DFT results

Experiment gives unstrained GeBiSbTe4 (trigonal, R-3m) a band gap of 0.2 eV. According to rev-vdW-DF2, GeBiSbTe₄ (space group R3m, No. 160) (+4.5% shear strain between [1-100] and [11-20]) (remark: doubtful: the gap is so narrow that the bands may be crossed or inverted) has a calculated minimum direct band gap of 0.357 eV.

According to r2SCAN+rVV10, ZrOS (space group I4̄m2, No. 119) has a harmonic average of the effective mass of holes over crystal directions of 0.795 m0.

At the DFT-LDA level, pyrite-type ZnSe₂ (space group Pa3̄, No. 205) shows a calculated band gap of 0.63 eV.

At the MACE-MPA-0 (machine-learned potential) level, Pd4GeGa (space group P-6m2) shows a lowest zone-centre optic mode frequency (negative when imaginary) of 13.50 1/cm.

According to PBE+rVV10L, 1T-VTe2 (space group P-3m1) (+3% uniaxial strain along [0001]) has a net spin moment of 0.23 μB per atom.

Experimentally, Mg0.5Zn0.5O (alloy) has a band gap of 4.5 eV (film). At the HSE06@PBE level, MgZnO2 (space group P3m1) (+3% biaxial strain in the (0001) plane) shows a calculated band gap of 3.54 eV.

At the GGA-PBE level, Cr₃VC₄ (space group Pmmm, No. 47) shows a formation enthalpy of -0.05 eV/atom.

According to HSE06@PBE, a sheet of AlCl3 (+1% biaxial strain in its plane) has a calculated band gap of 6.90 eV.